Zr₅C₂N₃ in R3̄m
functional: DFT-PBE
unit-cell parameter a: 3.284 Å
lattice parameter c: 40.20 Å

B2 NiAl, substitutional Mn on the Al site, 1 out of 16
functional: DFT-PBE
unit-cell parameter a: 2.894 Å
avg. dopant–NN distance (8 neighbors): 2.523 Å
change in average atomic volume: 0.104 %

Fe2Si in I4/mmm, Sb substituting for Si, 1 in 9
functional: DFT-PBEsol
unit-cell parameter a: 2.868 Å
lattice parameter c: 8.053 Å
avg. dopant–NN distance (8 neighbors): 2.511 Å
change in average atomic volume: 6.350 %

NbSiC₂ in P3m1, substitutional N on the C site (next to 3 Si), 1 out of 16
functional: DFT-PBE
unit-cell parameter a: 3.198 Å
lattice parameter c: 11.09 Å
avg. dopant–NN distance (3 neighbors): 1.941 Å
change in average atomic volume: -0.654 %

Cr₂MnO₄ in I4₁/amd, substitutional Al on the Mn site, 1 out of 4
functional: DFT-PBEsol
unit-cell parameter a: 5.858 Å
lattice parameter c: 8.321 Å
avg. dopant–NN distance (4 neighbors): 1.823 Å
change in average atomic volume: -1.724 %

Ta2Mo3C5 in P-6m2
functional: DFT-PBEsol
unit-cell parameter a: 2.940 Å
lattice parameter c: 14.18 Å

ordered Ga₀.₅Al₀.₅As in P3m1
functional: DFT-PBEsol
unit-cell parameter a: 4.000 Å
lattice parameter c: 6.586 Å
mass density: 4.486 g/cm3
mean NN distance: 2.453 Å
average distance d_avg from Ga to the 4 nearest atoms: 2.457 Å

ordered Si₀.₅Ge₀.₅ in C2/c, substitutional Co on the Si site, 1 out of 16
functional: DFT-PBE
unit-cell parameter a: 7.945 Å
lattice parameter b: 7.909 Å
lattice parameter c: 6.832 Å
avg. dopant–NN distance (4 neighbors): 2.265 Å
change in average atomic volume: -0.908 %